transition-state theory on r2SCAN+rVV10 run on a-Al2O3 with a surface OH coverage of 7.2 per nm², reaction C3H9OSi* + H2 → C3H10OSi + H* at a full inhibitor layer of chlorotrimethylsilane (bound by SiMe3Cl + H* → SiC3H9* + HCl; 2.7 per nm²), 1.11 nm² supercell, gas pressure 10 Pa (remark: this method missed its lab check on layers' densities and losses; one patch of a glass that a learned potential made; the slab has a lower form) finished: kB T² d ln k/dT for the reaction from the adsorbed state at 250 °C = 1.68 eV, log10 of the attempt frequency for reaction from the adsorbed state in s⁻¹ at 250 °C = 11.4, log10 of the surface reaction rate constant relative to the adsorbed state, k in s⁻¹, T = 250 °C = -4.8, log10 γ (γ = reaction probability per collision) at 250 °C = -19.6
transition-state theory on optB88-vdW//r2SCAN+rVV10 run on pristine (100) surface of TiN, reaction CF3C2H4SH → C3H4F3S* + H* (by S-H scission, on the surface's metal atoms), 1.16 nm² supercell, gas pressure 10 Pa (remark: r2SCAN+rVV10 missed its lab check on sticking probabilities; a structure isn't fully relaxed) finished: kB T² d ln k/dT for the reaction from the adsorbed state at 250 °C = 0.46 eV, log10 of the surface reaction rate constant relative to the adsorbed state, k in s⁻¹, T = 250 °C = 8.7, log10(k_−1/s⁻¹) for the reverse step at 250 °C = 5.7, log10 γ (γ = reaction probability per collision) at 250 °C = -0.7
transition-state theory on optB88-vdW//r2SCAN+rVV10 run on a-SiO2 with a surface OH coverage of 4.1 per nm², reaction [CHO2]* + Mo(CO)6 → [CHO2]Mo(CO)5* + CO at a full inhibitor layer of HCOOH (bound by HCOOH + OH* → CHO2* + H2O; 4.1 per nm²), less one molecule per cell,, 1.45 nm² supercell, gas pressure 10 Pa (remark: not checked against measurements; from a constrained structure, not a true saddle; one patch of a glass that a learned potential made; the slab has a lower form; with estimated vibrations) finished: kB T² d ln k/dT for the reaction from the adsorbed state at 250 °C = 1.50 eV, log10 of the surface reaction rate constant relative to the adsorbed state, k in s⁻¹, T = 250 °C = -1.5, log10(k_−1/s⁻¹) for the reverse step at 250 °C = 6.7, log10 γ (γ = reaction probability per collision) at 250 °C = -8.9
transition-state theory on r2SCAN+rVV10 run on clean Mo(110), reaction AlMe3 → C3H8Al* + H* (by C-H scission; AlMe3 = trimethylaluminium), 1.12 nm² supercell, gas pressure 10 Pa (remark: this method missed its lab check on sticking probabilities; a lower path may exist; a lower, reacted state exists; with estimated vibrations) finished: kB T² d ln k/dT for the reaction from the adsorbed state at 250 °C = 0.50 eV, log10 of the attempt frequency for reaction from the adsorbed state in s⁻¹ at 250 °C = 13.6, log10 of the surface reaction rate constant relative to the adsorbed state, k in s⁻¹, T = 250 °C = 8.9, log10(k_−1/s⁻¹) for the reverse step at 250 °C = -1.7, log10 γ (γ = reaction probability per collision) at 250 °C = 0.0
transition-state theory on rev-vdW-DF2//r2SCAN+rVV10 run on β-Si3N4(0001) with 6.0 OH and 6.0 NH per nm², reaction O-H* + Ru(EtCp)2 → O-Ru(EtCp)* + EtCpH (Ru(EtCp)2 = bis(ethylcyclopentadienyl)ruthenium), 1.50 nm² cell, gas at 10 Pa (remark: this method missed its lab check on sticking probabilities; the slab has a lower form) finished: kB T² d ln k/dT for the reaction from the adsorbed state at 250 °C = 1.59 eV, log10 of the surface reaction rate constant relative to the adsorbed state, k in s⁻¹, T = 250 °C = -2.6, log10(k_−1/s⁻¹) for the reverse step at 250 °C = 12.2, log10 γ (γ = reaction probability per collision) at 250 °C = -17.6
transition-state theory on rev-vdW-DF2//r2SCAN+rVV10 run on clean W(110), reaction AlCl3 → AlCl2* + Cl* at a full inhibitor layer of aniline (bound by aniline → C6H6N* + ½ H2; 2.0 per nm²), 1.48 nm² supercell, gas pressure 10 Pa (remark: not checked against measurements; with estimated vibrations) finished: kB T² d ln k/dT for the reaction from the adsorbed state at 250 °C = 0.32 eV, log10 of the surface reaction rate constant relative to the adsorbed state, k in s⁻¹, T = 250 °C = 10.0, log10(k_−1/s⁻¹) for the reverse step at 250 °C = 8.7, log₁₀ of the forward reaction rate per surface site (s⁻¹) at 250 °C, back reaction ignored = 4.3
transition-state theory on r2SCAN+rVV10 run on clean Ru(0001), reaction Mo(cht)(CO)3 → C10H7MoO3* + H* (by C-H scission; Mo(cht)(CO)3 = tricarbonyl(cycloheptatriene)molybdenum), 1.01 nm² supercell, gas pressure 10 Pa (remark: this method missed its lab check on sticking probabilities; the adsorbed molecule has a nearly broken bond) finished: kB T² d ln k/dT for the reaction from the adsorbed state at 250 °C = 0.93 eV, log10 of the attempt frequency for reaction from the adsorbed state in s⁻¹ at 250 °C = 13.7, log10 of the surface reaction rate constant relative to the adsorbed state, k in s⁻¹, T = 250 °C = 4.8
transition-state theory on rev-vdW-DF2//r2SCAN+rVV10 run on a-HfO2 with a surface OH coverage of 6.7 per nm², reaction aniline → aniline* (which only swaps a proton with the surface), 1.19 nm² supercell, gas pressure 10 Pa (remark: this method missed its lab check on sticking probabilities; one patch of a glass that a learned potential made; the saddle may be that of another motion; the step only swaps a proton, and leaves the molecule whole; with estimated vibrations) finished: kB T² d ln k/dT for the reaction from the adsorbed state at 250 °C = 1.10 eV, log10 of the surface reaction rate constant relative to the adsorbed state, k in s⁻¹, T = 250 °C = 2.5, log₁₀ of the forward reaction rate per surface site (s⁻¹) at 250 °C, back reaction ignored = -1.2
transition-state theory on r2SCAN+rVV10 run on clean Cu(111), reaction MoCl5 → MoCl4* + Cl* at a full inhibitor layer of pyridine (bound by pyridine → C5H4N* + ½ H2; 4.7 per nm²), 1.48 nm² supercell, gas pressure 10 Pa (remark: not checked against measurements; each molecule is taken to wait as the bound ion; from a constrained structure, not a true saddle; the adsorbed precursor is ionized, so this holds only at about one per cell; the inhibitors move aside, over an unknown barrier; the top may be a constrained point on the way into the layer; with estimated vibrations) finished: kB T² d ln k/dT for the reaction from the adsorbed state at 400 °C = 1.07 eV, log10 of the attempt frequency for reaction from the adsorbed state in s⁻¹ at 400 °C = 12.4, log10 of the surface reaction rate constant relative to the adsorbed state, k in s⁻¹, T = 400 °C = 4.4, log₁₀ of the forward reaction rate per surface site (s⁻¹) at 400 °C, back reaction ignored = 3.9
transition-state theory on r2SCAN+rVV10 run on amorphous MoO3 with 4.1 OH per nm² (a model of molybdenum's native oxide), reaction O-H* + Ru(tmm)(CO)3 → O-Ru(CO)3(tmm·H)* (Ru(tmm)(CO)3 = tricarbonyl(trimethylenemethane)ruthenium) at a full inhibitor layer of 3-hexyne (bound by hexyne + H* → C6H11*; 2.7 per nm²), less one molecule per cell,, 1.46 nm² cell, gas at 10 Pa (remark: not checked against measurements; a surface atom is drawn up, over an unknown barrier; an unconfirmed saddle; one patch of a glass that a learned potential made; with estimated vibrations) finished: kB T² d ln k/dT for the reaction from the adsorbed state at 250 °C = 1.65 eV, log10 of the attempt frequency for reaction from the adsorbed state in s⁻¹ at 250 °C = 12.7, log10 of the surface reaction rate constant relative to the adsorbed state, k in s⁻¹, T = 250 °C = -3.2, log10(k_−1/s⁻¹) for the reverse step at 250 °C = 1.2, log₁₀ of the forward reaction rate per surface site (s⁻¹) at 250 °C, back reaction ignored = -10.1